Within r2SCAN, BiHf₁₅Zr₇Ge₇O₆₀ [No. 8] is found to have a density ρ of 8.38 g/cm3, an energy relative to the most stable decomposition products of 24 meV per atom, an E_coh of 6.95 eV atom⁻¹ and a density of states at the Fermi level of 0.00 per eV per atom.

Within r2SCAN, LaSc₁₂Zr₃N₁₆ [No. 139] is found to have a density ρ of 5.10 g/cm3, an energy relative to the most stable decomposition products of 64 meV per atom, an E_coh of 6.63 eV atom⁻¹ and a density of states at the Fermi level of 0.13 per eV per atom.

Within r2SCAN, CoMoN2 [P63/mmc] is found to have a density ρ of 7.96 g/cm3, an energy relative to the most stable decomposition products of 102 meV per atom, an E_coh of 5.24 eV atom⁻¹ and a density of states at the Fermi level of 0.01 per eV per atom.

Within r2SCAN+U, CrTa₁₆Mo₇O₄₈ [No. 1] is found to have a density ρ of 8.52 g/cm3 and an energy relative to the most stable decomposition products of 139 meV per atom.

Within r2SCAN, Cs₂Ni₃Se₄ [No. 72] is found to have a density ρ of 5.37 g/cm3, an energy relative to the most stable decomposition products of 87 meV per atom and an E_coh of 3.52 eV atom⁻¹.

Cd₂SbBr₂ [No. 14] was studied in r2SCAN, where its density ρ equals 5.18 g/cm3, its energy relative to the most stable decomposition products equals 31 meV per atom and its E_coh equals 2.12 eV atom⁻¹.

Within PBEsol, Y2ScSi2 [P4/mbm] is found to have a density ρ of 4.30 g/cm3, an energy relative to the most stable decomposition products of -9 meV per atom and a density of states at the Fermi level of 0.82 per eV per atom.

Within r2SCAN, Mg₄P₆N₁₂S [No. 217] is found to have a density ρ of 2.83 g/cm3, an energy relative to the most stable decomposition products of -99 meV per atom and an E_coh of 4.82 eV atom⁻¹.

ScCo2Si [Fm-3m] was studied in r2SCAN, where its density ρ equals 6.34 g/cm3, its energy relative to the most stable decomposition products equals 61 meV per atom, its E_coh equals 5.07 eV atom⁻¹ and its density of states at the Fermi level equals 0.22 per eV per atom.

Within r2SCAN, Tm₅Ru₂ [No. 15] is found to have a density ρ of 10.26 g/cm3, an energy relative to the most stable decomposition products of -7 meV per atom and a density of states at the Fermi level of 0.68 per eV per atom.

Ta₃SnC₂S₂ [No. 166] was studied in r2SCAN, where its density ρ equals 10.00 g/cm3, its E_coh equals 6.83 eV atom⁻¹ and its density of states at the Fermi level equals 0.248 per eV per atom.

Within r2SCAN+rVV10, Rb5CoSe4 [Cmc21] is found to have a density ρ of 3.52 g/cm3, an energy relative to the most stable decomposition products of 62 meV per atom and an E_coh of 3.03 eV atom⁻¹.

Within r2SCAN, AgCu₅Pt₆O₁₂ [No. 10] is found to have a density ρ of 10.22 g/cm3, an energy relative to the most stable decomposition products of 24 meV per atom, an E_coh of 4.39 eV atom⁻¹ and a density of states at the Fermi level of 0.04 per eV per atom.

NaPaO₃ [No. 129] was studied in r2SCAN+rVV10, where its density ρ equals 8.16 g/cm3, its energy relative to the most stable decomposition products equals 72 meV per atom and its E_coh equals 6.59 eV atom⁻¹.

Ir₂BeSi [No. 225] was studied in BEEF-vdW, where its density ρ equals 14.47 g/cm3 and its density of states at the Fermi level equals 0.30 per eV per atom.

Gd₃Si₂O₈Br [No. 46] was studied in r2SCAN, where its density ρ equals 6.16 g/cm3, its energy relative to the most stable decomposition products equals 0 meV per atom and its E_coh equals 6.63 eV atom⁻¹.